| crystal | case | functional | remark | segregation energy from a substitutional site in bulk Mo (negative if bound) [eV] |
|---|---|---|---|---|
| Bi at the Σ13 (510)[001] symmetric tilt grain boundary in bcc Mo | Mo-site substitution at the site of greatest compression, GB area per solute 0.76 nm² | r²SCAN | this method missed its lab check | -0.09 |